Computed values

According to HISS, interstitial O near the interface of amorphous Hf0.5Zr0.5O2 on amorphous SiO2 (4.0 Å into the amorphous Hf0.5Zr0.5O2 from interface 1, bonded to 3 Hf + 1 O at charge +2, bonded to 1 Hf + 1 Si at charge -2) (remark: one site in one model; a metastable level in HSE06; includes a wider rearrangement of the stack; not converged with the cell's size; its depth differs with its charge; the same calculation in HSE06 missed its lab check) has a trap energy ET − EV for the -1/-2 transition, with respect to the a-Hf₀.₅Zr₀.₅O₂ valence band of 1.32 eV.
At the PBEsol ΔSCF on r2SCAN+rVV10 geometries level, a Si atom (in C4H10NSi; bonded to N and 2 C, and to 2 Ti of the surface) of reacted SiMe2(NMe2)2 (split into C4H10NSi (on Ti), 2 × H (on Ti) and C2H6N (on Ti)) on pristine titanium (0001) substrate (surface coverage 0.84 nm⁻²) (remark: its lab check passed, but had no case like this; other products may be lower) shows a Si 2p3/2 binding energy (referenced to the Fermi level, calibrated to one measured line) of 100.23 eV.
According to HSE06 ΔSCF on r2SCAN+rVV10 geometries, a C atom (in C10H14IrO4; bonded to 3 H and C; C-C 1.52 Å; one of 2 alike) of the adsorbed product of the step O-H* + Ir(acac)3 → O-Ir(acac)2* + Hacac on hydroxylated α-Al2O3(0001), with 15.3 bridging OH per nm² (coverage 0.73 per nm²) (remark: not checked against measurements; the product may have lower forms) has a core-level C 1s binding-energy shift (relative to C bonded to 3 H and C in gaseous Ir(acac)3) of -1.29 eV.
At the r2SCAN + one-dimensional multiphonon theory with HSE06 coupling level, a pair made of the gallium vacancy and a substitutional cadmium impurity at the gallium site in GaN (total magnetization (μB): 2 for q = -2, 1 for q = -3) (remark: the pair isn't bound at some charges; from an extrapolated curve; such values missed their lab check badly, and real capture can be far faster) shows an electron-capture cross section of the -2 charge state at 300 K, direct multiphonon process of 3.5e-21 cm².
According to transition-state theory with Eckart tunneling on PBE0-D3(BJ)//ωB97X-D3(BJ), the gas-phase reaction Ru(C2H5)Cp(CO)2 + Si(OH)(NH2)3 → Ru(OSi(NH2)3)Cp(CO)2 + C2H6 (second reactant: a molecular model of a silanol on nitride; surface modeled: silicon nitride) (remark: not checked against measurements; another of the model's groups binds in the highest saddle, which may lie too low) has a log₁₀ of the rate coefficient in cm³ molecule⁻¹ s⁻¹ at 100 °C in the high-pressure limit of -36.2, a log₁₀ of the rate coefficient in cm³ molecule⁻¹ s⁻¹ at 200 °C in the high-pressure limit of -32.4, a log₁₀ of the rate coefficient in cm³ molecule⁻¹ s⁻¹ at 300 °C in the high-pressure limit of -29.8 and a log₁₀ of the rate coefficient in cm³ molecule⁻¹ s⁻¹ at 400 °C in the high-pressure limit of -27.9.
According to binary-encounter-Bethe (BEB) theory on G0W0 levels//ωB97X-D3(BJ), gaseous InMe(O2CH) (name: (formato)(methyl)indium) (remark: not checked against measurements) has a total electron-impact ionization cross section Q_ion(8 eV) of 0.00535 Å², a total electron-impact ionization cross section Q_ion(10 eV) of 0.261 Å², a total electron-impact ionization cross section Q_ion(12 eV) of 0.732 Å², a total electron-impact ionization cross section Q_ion(15 eV) of 1.88 Å², a total electron-impact ionization cross section Q_ion(20 eV) of 4.38 Å² and a total electron-impact ionization cross section Q_ion(30 eV) of 8.16 Å².
At the HSE level, a pair made of the oxygen vacancy and a substitutional aluminum impurity at the zirconium site in baddeleyite (O₂Zr) (charge +2, spin 1/2, on the O site with 3 Zr at a mean 2.09 Å, about C1 symmetry, nucleus: O with 1 Al at 1.86 Å and 1 Zr at 2.15 Å, with the most spin) shows an oxygen-17 hyperfine interaction tensor eigenvalue closest to zero of 70.8 MHz, an intermediate-magnitude principal value of the ¹⁷O hyperfine tensor of 74.0 MHz, a ¹⁷O principal hyperfine coupling constant (largest in magnitude) of -302 MHz and a core-polarization contribution to the ¹⁷O isotropic hyperfine coupling constant of 107 MHz.
According to rev-vdW-DF2, the band of the O-H stretch of OH bonded to two La (one mode per cell) at the reacting site after the step O-H* + MoO2Cl2 → O-MoO2Cl* + HCl on hydroxylated hexagonal La2O3(0001), with 10.0 OH per nm² (1.2 nm² cell) (remark: one of several forms of this termination; the product may have lower forms) has an avg. bond length (stretching bonds) of 0.972 Å.
At the r2SCAN on HSE06 geometries level, Tc on Ga's site in β-Ga2O3 in C2/m (charge +3, spin 1/2, on the Ga site with 4 O at a mean 1.84 Å, about Cs symmetry, nucleus: O with 1 Tc at 1.73 Å and 2 Ga at 2.19 to 2.20 Å, 1.73 Å from the atom with the most spin) shows an oxygen-17 quadrupole coupling constant (QCC) of 4.19 MHz and a Voronoi spin population of the atom of 0.074 electrons.
According to HSE06 (partly with r2SCAN force constants) + T-matrix, a substitutional carbon impurity at the aluminum site in AlN (net charge -1, off-centre C in the optimised geometry) (remark: not checked against measurements; the defect's scattering is probably a little low; a charged defect's resonance can depend on the cell's size) has a lowest resonance frequency of phonon scattering from scattering phase shifts, sharp and broad resonances alike of 6.5 THz.
At the r²SCAN level, an O atom (bonded to 2 Ga and 1 Zn; 3.02 Å from the defect) at an O vacancy with one H 3.4 Å away (charge +1; as H on metal; the missing O was bonded to 2 Ga and 1 Zn; the metals nearest to the vacant site are Ga at 1.7 Å, Ga at 2.0 Å, Zn at 2.1 Å, Ga at 3.3 Å and Zn at 3.4 Å) in amorphous Ga-Zn oxide (Ga:Zn = 2:1) (remark: not checked against measurements; a learned potential made the glass; without the cell's charged background, about 0.2 eV higher per unit of positive charge; with the core hole its sign may differ) shows an initial-state O 1s core-level shift (CLS) from the mean O binding energy in the defect-free film of 0.02 eV and an initial-state contribution to the O 1s binding energy shift, referenced to the same atom with no defect present of 0.29 eV.
According to r2SCAN ΔSCF on r2SCAN+rVV10 geometries, a Sn atom (in Br2Sn; bonded to 2 Br, and to 2 O of the surface) of the adsorbed product of the step O-H* + O-SnBr3* → (O)2SnBr2* + HBr (earlier: SnBr4 binds at O-H and loses Br as HBr) on a-SiO₂ functionalized with OH at 4.1 groups/nm² (surface coverage 0.69 nm⁻²) (remark: not checked against measurements; one small patch, and a learned potential made the glass; the surface is metastable, as it has a lower form; the product may have lower forms) has a ΔBE(Sn 3d5/2) vs. gas-phase SnBr₄ (reference Sn bonded to 4 Br) of -0.22 eV, an initial-state contribution to the Sn 3d5/2 core-level shift relative to Sn bonded to 4 Br in gas-phase SnBr₄ of 0.09 eV and a final-state contribution to the Sn 3d5/2 core-level shift relative to Sn bonded to 4 Br in gas-phase SnBr₄ of -0.31 eV.
According to r2SCAN+rVV10, a C atom (in C7H9Ru; bonded to H, 2 C and Ru; one of 4 alike) of the adsorbed product of the step Ru(EtCp)2 → Ru(EtCp)* + EtCp* on pristine iridium (111) substrate (surface coverage 0.98 nm⁻²) (remark: the product may have lower forms) has a length of the C–H bond of 1.08 Å, a shortest C–C bond of 1.43 Å, a C-C bond length (max) of 1.44 Å, a length of the C–Ru bond of 2.19 Å and a height h above the top non-H atom of the adsorbate-free slab of 3.7 Å.
According to HISS, a Si dangling bond (backed by three Si, a model of the Pb1 centre) near the interface of interface model 2 of SiO₂ on Si(001) (1.1 Å into the Si from interface 2, total charge 0, reaction: Si• + HF → Si-F + H) (remark: one path at one site in one model; the released atom ends up bonded, not free; an end point may not be fully relaxed; the products have a lower arrangement; not checked against measurements) has an activation energy for the reverse reaction, Ea,r of 1.59 eV and a ΔE = E_final − E_initial of -0.11 eV.
At the PBEsol (partly with r2SCAN force constants) + T-matrix level, a substitutional palladium impurity at the carbon site in 4H-CSi (4H, hexagonal carbon site, neutral charge state) (remark: not checked against measurements; from a small supercell, whose images affect the defect strongly) shows a lowest resonance frequency of phonon scattering from scattering phase shifts, sharp and broad resonances alike of 3.1 THz.
According to r²SCAN, AlAs in F-43m (under a constant hydrostatic tension of 2 GPa, in tension along [111], other stresses relaxed, stress and strain counted from the hydrostatic state) has a volumetric strain at a tensile strain of 15% of 11.9 % and a volumetric strain at a tensile strain of 17.5% of 14.4 %.
According to B3LYP-D4/C-PCM, Ge–Ge oxidation by H₂O₂(aq) in the Ge(GeH₃)₃-GeH₃ cluster model of Ge (oxidation by a one-step mechanism, 1 mol dm⁻³ etchant, 3 explicit water molecules added) (remark: this method missed its lab check; ωB97M-V's barriers for Ge and SiGe are far above those from measured etch rates) has an increase in Gibbs energy at 25 °C across the pair of points setting the barrier in ωB97M-V of 166.5 kJ mol⁻¹.
At the r²SCAN level, the recoil ejection of Ta from the surface of bare cubic TaN(100) (kick along the outward normal to the Ta atom, which has 5 Ta-N bonds to the surface and lies 0.35 Å below the highest atom, 0.77 nm² cell at 0 K) (remark: not checked against measurements; r2SCAN probably overstates the slab's magnetism) shows a vertical dissociation energy for removing a neutral tantalum atom at fixed geometry of 9.26 eV.
According to rev-vdW-DF2, the reaction Ni(Me-amd)2* → Ni(Me-amd)* + Me-amd* on Al/Ni-terminated NiAl(110) precovered with 21.9 Ni per nm² (1.64 nm² cell, Me-amd: N,N'-dimethylacetamidinate) (remark: this method missed its lab check on clean surfaces' barriers; DFT didn't follow the whole path; it binds differently on the clean surface) has a difference in gas-referenced transition-state energy between the covered and clean surfaces (covered − clean) of -1.19 eV.
According to LAK on r2SCAN geometries, a Zn atom (bonded to 4 O; 2.67 Å from the defect) at an O vacancy (charge +2; the missing O was bonded to 1 In and 3 Zn; nearest metals Zn at 2.4 Å, In at 2.4 Å, Zn at 2.5 Å, Zn at 2.7 Å and Zn at 2.9 Å) in non-crystalline In-Zn oxide of metal composition In:Zn = 1:3 (remark: such values missed their lab check; a learned potential made the glass) has a QCC C_Q for Zn-67 of 24.9 MHz.
According to PBEsol on HSE06 geometries, a pair made of a substitutional titanium impurity at the hafnium site and a substitutional phosphorus impurity at the silicon site in hafnon (HfO₄Si) (charge 0, spin 1/2, about C2v symmetry, nucleus: Hf with 8 O at 2.11 to 2.27 Å, 3.71 Å from the atom with the most spin, mean of 2 alike) (remark: hardly checked against measurements for such a metal; the isotropic part lacks core polarization) has a ¹⁷⁷Hf isotropic hyperfine parameter a_iso of 4.14 MHz and a dipolar ¹⁷⁷Hf hyperfine coupling constant T (A∥ = a_iso + 2T) of 0.43 MHz.
According to r2SCAN+rVV10, a polar o-phase (Pca21) Hf₀.₅Zr₀.₅O₂ (001) film with 3 layers of metal ions and vacuum on both sides (P along c, Hf and Zr ordered on alternate planes, 1×2 in-plane supercell, transfer of 1 O²⁻ per 53 Å² from the negative side to the positive side) (remark: not checked against measurements; it may have no barrier to the lower form; only metastable) has a ratio of mid-film to bulk polar displacement along the bulk polar direction of 111 %, an in-plane cation–anion polar displacement magnitude δ∥ at the film center of 0.113 Å and a polar displacement Δz (cation minus anion) in the central layers of the slab, toward the positive surface of 0.322 Å.
According to r2SCAN+rVV10, the reaction PbI* + F* + HI(g) → PbI2* + HF(g) at a top Pb atom (originally bonded to 7 F) on β-phase PbF₂(111) (1.35 nm^2 surface supercell) (remark: not checked against measurements; may include a rearrangement of the surface) has a ΔE_rxn for the ligand-uptake step of -0.54 eV.
According to LAK with a full core hole on r2SCAN geometries, an O atom (of a hydroxyl; neighbours Ga at 1.91 Å (which has 4 O), Zn at 2.19 Å (4 O), In at 2.37 Å (6 O); H at 0.989 Å; 0.99 Å from the defect) at interstitial H (charge +1; as a hydroxyl; nearest metals Ga at 2.3 Å, Zn at 2.3 Å, Ga at 2.4 Å, Ga at 2.5 Å and In at 2.8 Å) in In-Ga-Zn oxide (amorphous, 1:4:1 metal atomic ratio) (remark: such values missed their lab check; a learned potential made the glass) has an O K-edge onset energy relative to that of the same atom in the defect-free cell of 2.11 eV and a shift in the center of gravity of the O K-edge absorption relative to the same atom without the defect of 1.04 eV.